First-principles data

According to DFT-LDA, an ultrathin sheet of AlN has a CBM depth below vacuum of 2.64 eV.
At the PBE0@PBE level, an ultrathin sheet of Ga3TeSe2 in Cm, No. 8 (N = 2 layers) shows a CBM depth below vacuum of 3.36 eV.
Experimentally, CuGaSe2 (I-42d) has an electron affinity of 4 eV. According to DFT (PBEsol), chalcopyrite CuGaSe2 (110) (film thickness 5.9 Å) has a CBM depth below vacuum of 4.76 eV.
As measured, MoS2 (P63/mmc) has an electron affinity of 4 eV. According to RPBE, a sheet of 3R-MoS2 in R3m (2 layers) (remark: doubtful) has a CBM depth below vacuum of 4.05 eV.
At the RPBE level, an ultrathin sheet of InSbTe3 (remark: doubtful) shows a CBM depth below vacuum of 4.35 eV.
At the DFT (PBEsol) level, gamma-TaNO (100) (film thickness 18.7 Å) shows a CBM depth below vacuum of 4.67 eV.
According to DFT (PBEsol), a film with its surfaces parallel to the (110) planes of GaBi (approximately 9 Å thick, with As on the outermost Bi sites) has a CBM depth below vacuum of 4.50 eV.
When In2O3 (Ia-3) is measured, the electron affinity is 4.45 eV. According to SCAN, corundum-type In2O3 (10-11) (film thickness 9.2 Å) has a CBM depth below vacuum of 5.71 eV.
Measurements on ZnS (zincblende, F-43m) find an electron affinity of 3.9 eV. According to HSE06 hybrid DFT, the (10-10) surface of wurtzite ZnS in P63mc (16.2 Å film) has a CBM depth below vacuum of 2.93 eV.
According to WC, ordered AlP0.5Sb0.5 (11-20) in P3m1, No. 156 (film thickness 6.1 Å) has a CBM depth below vacuum of 4.50 eV.
In the lab, La2O3 (P-3m1) shows an electron affinity of 1.9 eV. According to HSE06@PBE, hexagonal La2O3 (0001) in P-3m1, No. 164 (film thickness 12.1 Å) has a CBM depth below vacuum of 1.03 eV.
According to r2SCAN meta-GGA, Li2PbGeS4 (100) in I-42m, No. 121 (film thickness 16.2 Å) has a CBM depth below vacuum of 4.22 eV.
At the DFT (PBEsol) level, an ultrathin sheet of Sn2Pt2Se7S (remark: doubtful) shows a CBM depth below vacuum of 4.74 eV.
At the DFT (PBE) level, an ultrathin sheet of BN shows a CBM depth below vacuum of 1.16 eV.
According to r2SCAN meta-GGA, a sheet of BiSb3S3Te3 in Cm (2 layers) (remark: doubtful) has a CBM depth below vacuum of 4.81 eV.
At the DFT (PBEsol) level, Sr2PH (11-20) in P3m1, No. 156 (film thickness 6.6 Å) shows a CBM depth below vacuum of 2.15 eV.
According to HSE06@PBE, LiCaP (10-10) in P-62m, No. 189 (film thickness 6.0 Å) has a CBM depth below vacuum of 2.14 eV.
According to HSE06@PBE, the (11-20) surface of Mg2PCl in P-6m2 (9.0 Å film) has a CBM depth below vacuum of 2.88 eV.
According to DFT (PBEsol), CsTlClI (110) in P4mm, No. 99 (film thickness 10.5 Å) has a CBM depth below vacuum of 2.00 eV.
At the PBE0@PBE level, a sheet of Bi4S3Se3 in C2/m (2 layers) shows a CBM depth below vacuum of 4.76 eV.
According to r2SCAN meta-GGA, an ultrathin sheet of In5GaSe6 (remark: doubtful) has a CBM depth below vacuum of 4.30 eV.
According to DFT (PBEsol), the (100) surface of Sc2InN3 in C2/m (13.6 Å film) has a CBM depth below vacuum of 3.39 eV.
According to DFT (PBE), a film with its surfaces parallel to the (11-20) planes of ordered Mg0.5Zn0.5Se (approximately 8 Å thick, with O on the outermost Se sites) has a CBM depth below vacuum of 3.44 eV.
According to r2SCAN meta-GGA, CaSb2 (100) in Cmcm, No. 63 (film thickness 4.6 Å) has a CBM depth below vacuum of 3.74 eV.
According to DFT (PBEsol), the (11-20) surface of Ga3PAs2 in P3m1 (7.9 Å film) has a CBM depth below vacuum of 4.11 eV.
According to HSEsol, the (11-20) surface of CdPbSeTe in P3m1 (4.6 Å film) has a CBM depth below vacuum of 3.13 eV.
At the PBEsol+D3(BJ) level, an ultrathin sheet of CdCl2 in P-4m2, No. 115 (N = 2 layers) shows a CBM depth below vacuum of 4.23 eV.
Measurements on SnO2 (rutile, P42/mnm) find an electron affinity of 4.5 eV (approximate, from conduction band minimum versus vacuum). At the RPBE level, cubic SnO2 (001) in Pa-3, No. 205 (film thickness 7.7 Å) shows a CBM depth below vacuum of 6.21 eV.
At the r2SCAN meta-GGA level, ordered HgS0.6Te0.4 (11-20) in R3m, No. 160 (film thickness 8.8 Å) shows a CBM depth below vacuum of 4.31 eV.
At the DFT (PBEsol) level, a sheet of MoW3Te8 shows a CBM depth below vacuum of 3.60 eV.
At the DFT (PBE) level, ordered Zr0.5Ti0.5O2 (010) in P2_12_12, No. 18 (film thickness 10.3 Å) shows a CBM depth below vacuum of 3.80 eV.
At the r2SCAN+rVV10 level, an ultrathin sheet of SnSO4 in Pnma, No. 62 (N = 2 layers) shows a CBM depth below vacuum of 4.16 eV.